First-principles data

We ran harmonic transition-state theory on optB88-vdW//rev-vdW-DF2 on the reaction Ru(cymene)(tmm)* + O* → Ru(cyclo[C(C(CH3)2)CHCHC(CH3)CHCH])(tmm)* + OH* on Ru(0001) (cymene: p-cymene, tmm: trimethylenemethane) (remark: the same calculation in rev-vdW-DF2 missed its lab check on barriers; an adsorbate's ring lies on the surface, and has nearly left its metal; only an estimate, as no saddle converged) and found that its log10(k_rev/s⁻¹) at 300 °C, per site at unit coverages is -18.6.